DFT results

| crystal | method | remark | result |
|---|---|---|---|
| cubic YPd3 (100) with a tetragonal CoPt (001) overlayer | r²SCAN+rVV10 | - | work of separation (WoS) 3.94 J/m²; shortest film–substrate distance 2.49 angstrom; contact potential difference Φ(CoPt) − Φ(YPd3) -0.264 eV |
| cubic LuNiSb (110) with a tetragonal La2O2Te (103) overlayer | r²SCAN+rVV10 | - | work of separation (WoS) 1.04 J/m²; shortest film–substrate distance 2.12 angstrom; interface dipole barrier -0.817 eV |
| orthorhombic FeAl3Si2 (001) with a cubic HfRu (100) overlayer | r²SCAN+rVV10 | - | work of separation (WoS) 4.78 J/m²; shortest film–substrate distance 2.38 angstrom; contact potential difference Φ(HfRu) − Φ(FeAl3Si2) -0.633 eV |
| tetragonal Ta3B2 (100) with a cubic Al (100) overlayer | r²SCAN+rVV10 | - | work of separation (WoS) 4.18 J/m²; shortest film–substrate distance 2.19 angstrom; contact potential difference Φ(Al) − Φ(Ta3B2) 0.784 eV |
| TiSi2 (111) [Fddd] with a cubic TmMg (100) overlayer | r²SCAN+rVV10 | - | work of separation (WoS) 3.22 J/m²; shortest film–substrate distance 2.70 angstrom; contact potential difference Φ(TmMg) − Φ(TiSi2) -1.42 eV |
| orthorhombic LaAsTe (001) with a cubic Sr3SnO (100) overlayer | r²SCAN+rVV10 | this method failed a lab check: work of separation | work of separation (WoS) 1.27 J/m² |
| trigonal Sm2O2Se (01-11) with a hexagonal Mg (10-11) overlayer | r²SCAN+rVV10 | this method failed a lab check: work of separation | work of separation (WoS) 0.686 J/m² |
| cubic Pd (100) with a tetragonal Mn3Ga (001) overlayer | r²SCAN+rVV10 | - | work of separation (WoS) 5.47 J/m²; shortest film–substrate distance 2.64 angstrom; contact potential difference Φ(Mn3Ga) − Φ(Pd) -0.983 eV |
| Im-3m V(110) on F-43m AlSb(110) | r²SCAN+rVV10 | this method failed a lab check: work of separation | work of separation (WoS) 2.50 J/m² |
| F-43m CdS(111)A on P63/mmc SrIn2P2(0001), fit 2 | r²SCAN+rVV10 | - | work of separation (WoS) 1.18 J/m²; shortest film–substrate distance 2.59 angstrom; interface dipole barrier 0.592 eV |
| tetragonal ZnGa2Te4 (100) with a cubic ZnTe (100) overlayer | r²SCAN+rVV10 | - | work of separation (WoS) 0.306 J/m²; shortest film–substrate distance 2.75 angstrom; interface dipole barrier 0.870 eV |
| Imma Zn2SnO4(010) [spinel (110)] on Pm-3m BaSnO3(110) | r²SCAN+rVV10 | - | work of separation (WoS) 2.19 J/m²; shortest film–substrate distance 2.00 angstrom; interface dipole barrier -0.508 eV |
| Pnma MoO3(100) on Pca21 PtGeSe(010) | r²SCAN+rVV10 | - | work of separation (WoS) 0.253 J/m²; shortest film–substrate distance 2.84 angstrom; interface dipole barrier 1.25 eV |
| cubic IrAs3 (110) with a tetragonal AlInAs2 (100) [zincblende (110)] overlayer | r²SCAN+rVV10 | - | work of separation (WoS) 1.69 J/m²; shortest film–substrate distance 2.43 angstrom; interface dipole barrier 0.314 eV |
| film of Cu (111) on MoC (10−10) (tungsten carbide type) | r²SCAN+rVV10 | - | interfacial cleavage energy 3.70 J/m²; Wad (capped at 2γ_metal) 3.70 J/m²; contact angle θ 5.65 °; separation between the metal and substrate slabs 1.66 angstrom |
| I4/mmm TiAl3(001) on Pm-3m LaAlO3(100) | r²SCAN+rVV10 | this method failed a lab check: work of separation | work of separation (WoS) 2.36 J/m² |
| rhombohedral Ba3W2O9 (11-23) with a monoclinic ZrSe3 (001) overlayer | r²SCAN+rVV10 | - | work of separation (WoS) 0.256 J/m²; shortest film–substrate distance 2.99 angstrom; interface dipole barrier -0.171 eV |
| Fm-3m Ag(111) on P-3m1 Mg3Nb6O11(0001) | r²SCAN+rVV10 | this method failed a lab check: work of separation | work of separation (WoS) 1.28 J/m² |
| orthorhombic Si2CN4 (100) with a W (100) [Im-3m] overlayer | r²SCAN+rVV10 | this method failed a lab check: work of separation | work of separation (WoS) 2.60 J/m² |
| tetragonal BaTiO3 (100) with a cubic ZnSe2 (100) overlayer | r²SCAN+rVV10 | - | work of separation (WoS) 0.481 J/m²; shortest film–substrate distance 2.75 angstrom; interface dipole barrier -0.228 eV |
| orthorhombic GeSe (100) with a trigonal SrGeTeO6 (11-22) overlayer | r²SCAN+rVV10 | - | work of separation (WoS) 0.822 J/m²; shortest film–substrate distance 1.78 angstrom; interface dipole barrier 0.0540 eV |
| C2/m NbSb2(20-1) on Fm-3m Cu(100), fit 2 | r²SCAN+rVV10 | - | work of separation (WoS) 2.13 J/m²; shortest film–substrate distance 2.44 angstrom; contact potential difference Φ(NbSb2) − Φ(Cu) 0.290 eV |
| tetragonal Pb2ZrTiO6 (110) [perovskite (100)] with a cubic Na (100) overlayer | r²SCAN+rVV10 | this method failed a lab check: work of separation | work of separation (WoS) 1.13 J/m² |
| orthorhombic Ag2BaSnS4 (010) with a hexagonal Mg (10-10) overlayer | r²SCAN+rVV10 | this method failed a lab check: work of separation | work of separation (WoS) 1.14 J/m² |